DFT (LDA) run on MnFeNi₆ (P4/mmm), +3% uniaxial strain along [001] (remark: doubtful) finished: density of states N(E) averaged over approximately EF ± 0.2 eV = 0.921 states/eV per atom
DFT-PBE run on CuSbOS (R3m), at 2 GPa finished: dilatation ΔV/V = -2.929 %
CHGNet 0.3.0 (machine-learned potential) run on CsScMo₂O₈ (P3̄m1), +1% uniaxial strain along [1-100] finished: elastic strain energy = 0.289 meV per atom, uniaxial stress (tension positive) = 0.408 GPa
DFT-PBEsol run on ordered SrZr₀.₂₅Ti₀.₇₅O₃ (Pmmm), -0.5% biaxial strain in the (010) plane finished: me* = 0.60 m_e
DFT-PBE run on ZrS₂, isolated sheet, on the lattice of PtS2 finished: E_vac − E_VBM = 6.25 eV
SevenNet-0 (machine-learned potential) run on Na₂CoCrO₄ (P3̄m1) finished: bulk modulus B0 = 84 GPa
PW91 run on HfTaN₂ (P6̄m2) finished: theoretical band gap = 0.00 eV
PET-MAD-S 1.6+D3(BJ) (machine-learned potential) run on HfSSe (P3̄m1), P-3m1 order with 38% unlike pairs finished: atomic volume = 23.7 A^3/atom